First-principles data

Within PBEsol, SnNiTh₂N₂As₂ (P4̄m2) is found to have an E_form of -1.04 eV per atom. Within PBEsol, PbAuLa (P6₃mc) ([11̄00], [0001] shear strain component = +0.75%) (remark: without LO-TO splitting) is found to have a maximum zone-center phonon frequency (no LO-TO splitting) of 137 cm^-1. Co₄Cr (I4/m) was studied in rMS-RPBEl (remark: doubtful), where its magnetization M equals 1.03 μ_B/atom. HfFeLaBaO₆ (I4̄) was studied in PBEsol (remark: not the ground state), where its highest spin magnetic moment among all atomic sites equals 3.978 Bohr magnetons and its median energy of optical excitations equals 6.850 eV. zinc-blende SiSn was studied in PBEsol, where its cell volume per atom equals 26.9 Å^3/atom. L10 IrV (P4/mmm) was studied in r²SCAN, where its elastic constant C13 equals 224.7 GPa, its elastic constant C33 equals 450.0 GPa, its elastic constant C44 equals 154.0 GPa, its ν (Hill average) equals 0.314, its polycrystalline P-wave velocity equals 5.630 km s⁻¹ and its isotropic aggregate VS equals 2.932 km s⁻¹. Ga₅N₄P (I4̄m2) (biaxially strained by +1% in the (001) plane, cell otherwise fixed) was studied in SG4, where its DOS within ~0.2 eV of EF equals 0.051 states/eV per atom, its ΔE vs. the undeformed cell equals 2.600 meV per atom and its mean in-plane normal stress in the tension-positive convention equals 3.360 GPa. Within PET-OMat-S (machine-learned potential), MnNi₃La₂Ge₄ (P4̄m2) is found to have an elastic constant C44 of 61.31 GPa, a ν (Hill average) of 0.295, a polycrystalline P-wave velocity of 4.584 km s⁻¹, an isotropic aggregate VS of 2.472 km s⁻¹ and a θD from the mean sound velocity of 315.1 K.